First-principles data

PBEsol predicts that a neutral $\mathrm{V_{Ti}}$ center in TiHf$_{2}$C$_{2}$N (No. 156) (24-atom cell) has a density of states within about 0.4 eV of the Fermi level of 0.242 states/eV per atom.
r²SCAN gives a neutral Zr vacancy in Zr2Co2Au (P4/mbm) (30-atom cell) (remark: doubtful: the cells may be in different spin or electronic states, so their differences needn't come from the stated change) a density of states within about 0.4 eV of the Fermi level of 0.682 states/eV per atom and a net spin moment of the cell of 8.757 μB.
r2SCAN+SOC predicts that LaRh$_{2}$Zn$_{5}$ (No. 71) has a density of states within about 0.4 eV of the Fermi level of 0.446 states/eV per atom.
N12 predicts that a neutral $\mathrm{V_{Rh}}$ center (site 3 of 3) in La$_{2}$Rh$_{4}$AlGe$_{3}$ (No. 115) (30-atom cell) has a density of states within about 0.4 eV of the Fermi level of 0.648 states/eV per atom.
r2SCAN+SOC predicts that LaAl2Si2 (I4/mmm) has a density of states within about 0.4 eV of the Fermi level of 0.471 states/eV per atom.
LDA predicts that Sc6SbS4 (P21/m) has a density of states within about 0.4 eV of the Fermi level of 0.635 states/eV per atom.
r²SCAN predicts that Ba$_{6}$Al$_{3}$GaGe$_{2}$Si$_{2}$ (No. 1) has a density of states within about 0.4 eV of the Fermi level of 0.406 states/eV per atom and an energy of mixing from Ba3Al2GeSi and Ba3Ga2GeSi in the C2/c structure of -1.218 meV/atom.
r2SCAN+D3(BJ)-ATM predicts that Sr$_{6}$Y$_{3}$CdAg$_{5}$ (No. 12) (far pair) has a density of states within about 0.4 eV of the Fermi level of 0.885 states/eV per atom.
r2SCAN+SOC gives Sb substituting for W in WP2 (C2/m) (1 in 12) a density of states within about 0.4 eV of the Fermi level of 0.327 states/eV per atom.
PBEsol gives a neutral $\mathrm{V_{Pt}}$ center (next to 2 Mn, 8 Pt and 2 Y) in YMnPt$_{6}$ (No. 123) (32-atom cell) a density of states within about 0.4 eV of the Fermi level of 0.735 states/eV per atom, a spin polarisation near the Fermi level of 15.97 % and a largest spin moment on one atom of 3.865 μB.
HSE06 gives Ti2NbSn (P42/mmc) a density of states within about 0.4 eV of the Fermi level of 0.968 states/eV per atom.
r2SCAN+SOC predicts that Cl substituting for C (site 3 of 4) in Ta5Nb2C7 (R-3m) (4.76% Cl) has a density of states within about 0.4 eV of the Fermi level of 0.313 states/eV per atom.